Simulation summary

## TiRuIr6 (space group P4/mmm)
r2SCAN results
average Ti Bader charge: 1.62 e
average Ru Bader charge: 0.41 e
average Ir Bader charge: -0.34 e

## Bi2SiO5 (space group Pnma)
r2SCAN results
average Bi Bader charge: 2.00 e
average Si Bader charge: 3.29 e
average O Bader charge: -1.46 e

## InPt2Y (space group P6_3/mmc)
r2SCAN results
average Y Bader charge: 1.83 e
average Pt Bader charge: -1.23 e
average In Bader charge: 0.63 e

## Ba4NaB10O18ClF2 (space group P2_1/c)
r2SCAN results
average Na Bader charge: 0.89 e
average Ba Bader charge: 1.69 e
average B Bader charge: 2.43 e
average O Bader charge: -1.63 e
average Cl Bader charge: -0.82 e
average F Bader charge: -0.86 e

## Sr6TeSe5 (space group C2/m)
r2SCAN+rVV10 results
average Sr Bader charge: 1.50 e
average Te Bader charge: -1.46 e
average Se Bader charge: -1.51 e

## UBa2CsO5 (space group Immm)
r2SCAN+U results
average Cs Bader charge: 0.83 e
average Ba Bader charge: 1.54 e
average U Bader charge: 2.74 e
average O Bader charge: -1.33 e

## CuPdMg (space group Cm)
r2SCAN results
average Mg Bader charge: 1.58 e
average Pd Bader charge: -1.21 e
average Cu Bader charge: -0.37 e

## AlBaLiAs2 (space group C2/m)
r2SCAN results
average Li Bader charge: 0.86 e
average Ba Bader charge: 1.37 e
average Al Bader charge: 1.96 e
average As Bader charge: -2.09 e

## TcK5O4Cl2 (space group Amm2)
r2SCAN results
average K Bader charge: 0.85 e
average Tc Bader charge: 2.09 e
average O Bader charge: -1.16 e
average Cl Bader charge: -0.84 e

## Ga2Cu3Sr (space group Cmcm)
r2SCAN results
average Sr Bader charge: 1.37 e
average Cu Bader charge: -0.40 e
average Ga Bader charge: -0.08 e

## SrCeZn4 (space group Imm2)
r2SCAN results
average Sr Bader charge: 1.30 e
average Ce Bader charge: 1.31 e
average Zn Bader charge: -0.65 e

## Y3Te2Se2 (space group C2/m)
r2SCAN+rVV10 results
average Y Bader charge: 1.82 e
average Te Bader charge: -1.26 e
average Se Bader charge: -1.47 e

## AlCo4Mn3 (space group I4/mmm)
r2SCAN results
average Mn Bader charge: 0.46 e
average Co Bader charge: -0.82 e
average Al Bader charge: 1.90 e

## α-MoMnO4 (space group C2/m)
r2SCAN+U results
average Mn Bader charge: 1.63 e
average Mo Bader charge: 2.77 e
average O Bader charge: -1.10 e

## La2FeCoGe2C (space group Cm)
r2SCAN results
average La Bader charge: 1.54 e
average Fe Bader charge: 0.16 e
average Co Bader charge: -0.08 e
average Ge Bader charge: -0.91 e
average C Bader charge: -1.35 e

## C12H36Cl2P4W (space group I-42m)
r2SCAN+rVV10 results
average W Bader charge: 1.18 e
average C Bader charge: -0.64 e
average P Bader charge: 1.66 e
average H Bader charge: 0.03 e
average Cl Bader charge: -0.69 e

## TaHf4N4 (space group I4/m)
r2SCAN results
average Hf Bader charge: 1.82 e
average Ta Bader charge: 0.64 e
average N Bader charge: -1.98 e

## GaCoNbLi (space group F-43m)
r2SCAN results
average Li Bader charge: 0.81 e
average Nb Bader charge: 0.85 e
average Co Bader charge: -1.16 e
average Ga Bader charge: -0.50 e

## PdBaF5 (space group C2/c)
r2SCAN results
average Ba Bader charge: 1.77 e
average Pd Bader charge: 1.55 e
average F Bader charge: -0.66 e

## SnBaAsO (space group P6_3mc)
r2SCAN+rVV10 results
average Ba Bader charge: 1.49 e
average Sn Bader charge: 0.89 e
average As Bader charge: -1.02 e
average O Bader charge: -1.36 e

## GaZr4C2 (space group Cmcm)
r2SCAN results
average Zr Bader charge: 1.52 e
average Ga Bader charge: -1.72 e
average C Bader charge: -2.18 e

## IrRh3Ba2Ge4 (space group P-4m2)
r2SCAN results
average Ba Bader charge: 1.31 e
average Rh Bader charge: -0.53 e
average Ir Bader charge: -0.85 e
average Ge Bader charge: -0.05 e

## Mn2SrO4 (space group Pbcm)
r2SCAN+U results
average Sr Bader charge: 1.60 e
average Mn Bader charge: 1.76 e
average O Bader charge: -1.28 e

## IrNi4Co (space group P-1)
r2SCAN results
average Co Bader charge: 0.34 e
average Ni Bader charge: 0.07 e
average Ir Bader charge: -0.61 e